crystal; space group; functional; theoretical band gap [eV]; measured
Co2P3O10; No. 11; hybrid DFT (HSE06); 0.80; -
potassium europium mercury antimonide KEuHgSb; No. 216; hybrid DFT (HSE06); 1.09; -
NiSi3P4; I-42m; hybrid DFT (HSE06); 0.91; -
Ba3Ga2(HPO3)6; R-3; DFT (r2SCAN); 6.02; -
scandium plutonium fluoride ScPuF6; No. 225; DFT (r2SCAN); 1.31; -
Sr2BiPuO6; C2/m; hybrid DFT (HSE06); 2.36; -
neptunium americium oxide NpAmO5; No. 15; DFT (r2SCAN); 0.23; -
gallium(III) sulfide; No. 166; GW (G0W0 from r2SCAN); 1.15; Ga2S3 (α): band gap 3.42 eV (77 K, transmission and reflectivity)